Relaxed structures from a DFT study of the etch step (*Ge)(*GeH)2Ge(OCH3) + HCl(g) → (*Ge)(*GeH)GeCl(OCH3) + *GeH2 (HCl breaking the Ge-Ge chain bond) on Ge(110), with one H on each top Ge atom

They can include metastable forms, forms that only their symmetry keeps from distorting, and reference structures, such as a clean host or a free molecule. Many lattices were held, and may come from another functional. Learned potentials proposed many of the starting structures, and made any amorphous part.

A slab (1 C, 1 Cl, 60 Ge, 27 H and 1 O atoms), relaxed in r2SCAN+rVV10 with the first 24 atoms held:
90
Lattice="11.9997 0 0 0 11.3135 0 0 0 25" pbc="T T F"
H 2 0.518 6
H 6 0.518 6
H 10 0.518 6
H 0 3.724 6
H 4 3.724 6
H 8 3.724 6
H 2 6.175 6
H 6 6.175 6
H 10 6.175 6
H 0 9.381 6
H 4 9.381 6
H 8 9.381 6
Ge 2 1.414 7.253
Ge 6 1.414 7.253
Ge 10 1.414 7.253
Ge 0 2.828 7.253
Ge 4 2.828 7.253
Ge 8 2.828 7.253
Ge 2 7.071 7.253
Ge 6 7.071 7.253
Ge 10 7.071 7.253
Ge 0 8.485 7.253
Ge 4 8.485 7.253
Ge 8 8.485 7.253
Ge 2.013 0.004 9.234
Ge -0.001 4.236 9.233
Ge 7.991 4.237 9.233
Ge 2.002 5.649 9.232
Ge 5.995 5.659 9.237
Ge 9.997 5.656 9.233
Ge 0.018 9.913 9.223
Ge 4.006 9.9 9.249
Ge 7.991 9.905 9.238
Ge 10 11.298 9.226
Ge 6.001 0.011 9.271
Ge 4.004 4.231 9.251
Ge 9.996 1.381 11.224
Ge 8.011 2.81 11.22
Ge 11.993 2.794 11.205
Ge 2.007 7.062 11.222
Ge 5.985 7.081 11.227
Ge 10.019 7.146 11.173
Ge 0.027 8.52 11.221
Ge 7.984 8.506 11.24
Ge 2.003 1.384 11.253
Ge 5.997 1.393 11.323
Ge 4 2.803 11.253
Ge 3.988 8.497 11.259
Ge 11.984 4.253 13.144
Ge 8.107 4.354 13.093
Ge 10.069 5.759 13.139
Ge 4.042 4.209 13.246
Ge 2.009 5.596 13.177
Ge 6.04 5.636 13.189
Ge 11.992 9.901 13.249
Ge 9.975 11.305 13.241
Ge 1.99 0 13.282
Ge 3.954 9.824 13.335
Ge 7.993 9.865 13.286
Ge 5.967 11.24 13.344
H 6.748 2.576 15.081
Ge 11.92 2.887 15.134
Ge 8.192 3.104 15.13
Ge 1.884 1.493 15.216
Ge 9.96 1.466 15.18
Ge 1.955 6.95 15.171
Ge 6.025 6.985 15.198
Ge 10.024 7.07 15.193
Ge 0.028 8.438 15.202
Ge 7.999 8.411 15.245
Ge 3.893 2.875 15.302
Ge 3.972 8.275 15.254
Ge 5.452 0.99 15.538
O 4.261 11.126 16.223
H 11.904 3.804 16.383
H 8.266 4.008 16.368
H 1.875 6.03 16.415
H 6.063 6.041 16.426
H 10.056 6.1 16.399
H 1.695 0.646 16.49
H 9.96 0.636 16.481
H 3.887 3.817 16.521
H 0.078 9.322 16.473
H 7.989 9.303 16.508
H 3.921 8.877 16.662
Cl 6.916 0.857 17.198
C 3.95 11.187 17.608
H 3.02 10.633 17.765
H 3.798 0.905 17.953
H 4.744 10.734 18.209
